First-principles data

| formula | symmetry | case | theory | remark | Cl 2p binding energy minus that of chlorine substituting for carbon in charge state +3 [eV] | initial-state term of ΔEB(Cl 2p) (reference: Cl on the C site, defect charge +3) [eV] | Cl 2p XPS shift due to final-state effects (referenced to chlorine substituting for carbon in the +3 charge state) [eV] |
|---|---|---|---|---|---|---|---|
| 4H-SiC | P63mc | Mg_Si–Cl_C center, 4H polytype, charge +1, on the C site with 4 Si at 1.89 Å and the Si site with 4 C at 1.89 to 1.90 Å, atom: Cl with 3 Si at 2.24 to 2.31 Å and 1 Mg at 2.33 Å, part of the defect | r²SCAN ΔSCF | such values missed their lab check, which had only other elements | -0.90 | -1.05 | 0.15 |